First-principles data

Calculations on trigonal SrGe3Si4 [P-3m1] with DFT (r2SCAN) yield an enthalpy of formation of -0.2 eV per atom.
With DFT (r2SCAN), we obtain for monoclinic TlAuS [C2/m] an enthalpy of formation of -0.3 eV per atom.
With r²SCAN+U, we obtain for LiCoSiO4 [Imma] an enthalpy of formation of -2.3 eV per atom.
Calculations on orthorhombic KAuS [Cmcm] with DFT (r2SCAN) yield an enthalpy of formation of -0.9 eV per atom.
With DFT (r2SCAN), we obtain for trigonal Hf3TaBe4Ge4 [P-3m1] an enthalpy of formation of -0.4 eV per atom.
With hybrid DFT (HSE06), we obtain for triclinic La2Y2Hf3O12 [P-1] an enthalpy of formation of -3.7 eV per atom.
With DFT (r2SCAN), we obtain for rhombohedral Rb7BaHfNb7O24 [R3m] an enthalpy of formation of -2.8 eV per atom.
With DFT (r2SCAN), we obtain for cubic ScZrRu2 [Fm-3m] an enthalpy of formation of -0.7 eV per atom.
With DFT (r2SCAN), we obtain for tetragonal ReAlSi [I4mm] an enthalpy of formation of -0.5 eV per atom.
With DFT (r2SCAN), we obtain for monoclinic BiNbO4 [P2/c] an enthalpy of formation of -2.3 eV per atom.
Calculations on rhombohedral Ga3SiAs3 [R3] with DFT (r2SCAN) yield an enthalpy of formation of -0.3 eV per atom.
With DFT (r2SCAN), we obtain for monoclinic BaB2C16 [C2/m] an enthalpy of formation of -0.1 eV per atom.